{"formula": "the aqueous oxidation of the Ge-Si bond of Ge(SiH3)(OH)2-SiH3 (a cluster model of SiGe) by HOCl", "case": "3 further explicit waters, etchant at 1 mol/L, multistep oxidation", "xc": "r2SCAN-D4/SMD//B3LYP-D4", "remark": "this method missed its lab check; the change with temperature is unreliable; ωB97M-V's barriers for Ge and SiGe are far above those from measured etch rates", "lg(k/s⁻¹) per bond from Eyring theory at 80 °C and c(etchant) = 1 mol/L": 3.8}
{"formula": "the aqueous cleavage of the Si-N bond of Si(OH)3-NH2 (a cluster model of silicon nitride) by HF with acetic acid", "case": "3 further explicit waters, etchant at 1 mol/L, its parts already together, associative path", "xc": "ωB97M-V/C-PCM//B3LYP-D4", "remark": "this method missed its lab check; the change with temperature is unreliable; ωB97M-V's Si-N barriers are far below those from measured etch rates", "log10 of the Eyring rate constant per bond (s⁻¹) at 80 °C and 1 M preassociated etchant": 10.6}
{"formula": "wet-etch step in which aqueous HF2⁻ breaks the Ge-O bond of the GeO2 cluster model GeCl3-OGeH3", "case": "3 extra explicit H2O, [etchant] = 1 M, associative pathway", "xc": "PBE0-D3(BJ)/SMD//B3LYP-D4", "remark": "this method missed its lab check; the change with temperature is unreliable; rough, as its top isn't a saddle", "lg(k/s⁻¹) per bond from Eyring theory at 80 °C and c(etchant) = 1 mol/L": 4.9}
{"formula": "the aqueous oxidation of the Ge-H bond of Ge(GeH3)2F-H (a cluster model of germanium) by peracetic acid", "case": "3 further explicit waters, etchant at 1 mol/L, multistep oxidation", "xc": "ωB97M-V/C-PCM//B3LYP-D4", "remark": "this method missed its lab check; the change with temperature is unreliable; B3LYP-D4 and ωB97M-V disagree, so the saddle may be misplaced; probably too high, as this functional overestimates saddles with a long O-O bond; ωB97M-V's barriers for Ge and SiGe are far above those from measured etch rates", "lg(k/s⁻¹) per bond from Eyring theory at 80 °C and c(etchant) = 1 mol/L": -7.9}
{"formula": "the aqueous cleavage of the Si-O bond of SiF3-OSO2OH (a cluster model of SiO2 in sulfuric acid) by F⁻", "case": "3 further explicit waters, etchant at 1 mol/L, associative path", "xc": "PBE0-D3(BJ)/SMD//B3LYP-D4", "remark": "this method missed its lab check; the change with temperature is unreliable", "lg(k/s⁻¹) per bond from Eyring theory at 80 °C and c(etchant) = 1 mol/L": 9.4}
{"formula": "Ge–F bond cleavage in Ge(OH)3-F by H3PO4 in aqueous solution", "case": "3 extra explicit H2O, [etchant] = 1 M, associative pathway", "xc": "ωB97M-V/C-PCM//B3LYP-D4", "remark": "this method missed its lab check; the change with temperature is unreliable", "lg(k/s⁻¹) per bond from Eyring theory at 80 °C and c(etchant) = 1 mol/L": 6.1, "lg(k/s⁻¹) per bond from Eyring theory at 160 °C and c(etchant) = 1 mol/L": 5.3}
{"formula": "wet-etch step in which aqueous HF2⁻ breaks the Si-Ge bond of the SiGe cluster model Si(SiH3)2(OH)-GeH3", "case": "3 extra explicit H2O, [etchant] = 1 M, associative pathway", "xc": "r2SCAN-D4/SMD//B3LYP-D4", "remark": "this method missed its lab check; the change with temperature is unreliable; rough, as its top isn't a saddle; ωB97M-V's barriers for Ge and SiGe are far above those from measured etch rates", "lg(k/s⁻¹) per bond from Eyring theory at 80 °C and c(etchant) = 1 mol/L": 2.8}
{"formula": "splitting of the silicon–hydrogen bond of Si(GeH3)3–H (a cluster mimicking SiGe) by the HF2⁻ anion in water", "case": "3 extra explicit H2O, [etchant] = 1 M, associative pathway", "xc": "r2SCAN-D4/SMD//B3LYP-D4", "remark": "this method missed its lab check; the change with temperature is unreliable", "lg(k/s⁻¹) per bond from Eyring theory at 80 °C and c(etchant) = 1 mol/L": -0.4}
{"formula": "aqueous cleavage of the Ti-N bond of Ti(NH2)3-NHTi(NH2)3 (a cluster model of a nitrogen-rich nitride of Ti) by HF2⁻", "case": "plus 3 explicit H2O, etchant conc. 1 M, route beginning with attachment of the incoming group to the metal", "xc": "ωB97M-V/C-PCM//B3LYP-D4", "remark": "this method missed its lab check; the change with temperature is unreliable; the metal has fewer neighbors than in many solids, so may react far more easily than its film; the metal may hold too few waters; ωB97M-V's barriers on metals are below measured ones; forms with a further bridge, which can be much lower, were left out", "lg(k/s⁻¹) per bond from Eyring theory at 80 °C and c(etchant) = 1 mol/L": 8.1}
{"formula": "SiH(SiH3)2-H + F⁻ (aqueous Si-H cleavage, Si cluster model)", "case": "2 extra explicit H2O, [etchant] = 1 M, associative pathway", "xc": "r2SCAN-D4/SMD//B3LYP-D4", "remark": "this method missed its lab check; the change with temperature is unreliable", "lg(k/s⁻¹) per bond from Eyring theory at 80 °C and c(etchant) = 1 mol/L": -2.8}
{"formula": "aqueous cleavage of the Si-Cl bond of Si(OSiH3)(OH)2-Cl (a cluster model of SiO2 with leftover Cl) by HF", "case": "3 extra explicit H2O, [etchant] = 1 M, associative pathway", "xc": "PBE0-D3(BJ)/SMD//B3LYP-D4", "remark": "this method missed its lab check; the change with temperature is unreliable", "lg(k/s⁻¹) per bond from Eyring theory at 80 °C and c(etchant) = 1 mol/L": 4.6}
{"formula": "In-As hydrolysis step in acidic wet etching of InAs (modeled by the InCl2(H2O)-AsH2 cluster) with aqueous H3O⁺", "case": "1 M etchant, +3 explicit H2O, hydrolytic cleavage", "xc": "r2SCAN-D4/SMD//B3LYP-D4", "remark": "this method missed its lab check; the change with temperature is unreliable; the metal has fewer neighbors than in many solids, so may react far more easily than its film; the metal may hold too few waters; ωB97M-V's barriers on metals are below measured ones", "lg(k/s⁻¹) per bond from Eyring theory at 80 °C and c(etchant) = 1 mol/L": 1.5, "lg(k/s⁻¹) per bond from Eyring theory at 160 °C and c(etchant) = 1 mol/L": 1.7}
{"formula": "aqueous Si(CH2SiH3)F2-CH2SiH3 + HF reaction (Si-C cleavage, SiC or SiCO cluster model)", "case": "3 extra explicit H2O, [etchant] = 1 M, associative pathway", "xc": "LC-ωPBE-D3(BJ)/SMD//B3LYP-D4", "remark": "this method missed its lab check; the change with temperature is unreliable", "lg(k/s⁻¹) per bond from Eyring theory at 80 °C and c(etchant) = 1 mol/L": -12.1}
{"formula": "the aqueous cleavage of the Si-C bond of Si(OH)3-C(SiH3)3 (a cluster model of SiC or SiCO) by water", "case": "3 further explicit waters, in pure water, direct path with no adduct", "xc": "PBE0-D3(BJ)/SMD//B3LYP-D4", "remark": "this method missed its lab check; the change with temperature is unreliable", "log10 of the pseudo-first-order Eyring rate constant per bond in s⁻¹ at 80 °C in pure water": -6.0, "log10 of the pseudo-first-order Eyring rate constant per bond in s⁻¹ at 160 °C in pure water": -4.2}
{"formula": "Ge(OH)3-SnH3 + HO2⁻ reaction in aqueous solution (Ge–Sn bond oxidation, GeSn cluster model)", "case": "3 additional explicit water molecules, 1 M etchant, stepwise oxidation", "xc": "LC-ωPBE-D3(BJ)/SMD//B3LYP-D4", "remark": "this method missed its lab check; the change with temperature is unreliable", "lg(k/s⁻¹) per bond from Eyring theory at 80 °C and c(etchant) = 1 mol/L": -1.4}
{"formula": "Si-O bond breaking by H2O2(aq), without O-O scission, in SiO2 modeled as a Si(OSiH3)3-OH cluster", "case": "3 extra explicit H2O, [etchant] = 1 M, associative pathway", "xc": "PBE0-D3(BJ)/SMD//B3LYP-D4", "remark": "this method missed its lab check; the change with temperature is unreliable", "lg(k/s⁻¹) per bond from Eyring theory at 80 °C and c(etchant) = 1 mol/L": -1.4}